DFT results

Task: estimate the SOGGA result for hexagonal CeMn₃B₂ [P6/mmm].
Answer: magnetic moment 0.65 μB per atom

Task: estimate the HSE06 result for Ni2Cu3 [Immm] (+2% biaxial strain in the (100) plane).
Answer: magnetic moment 0.35 μB per atom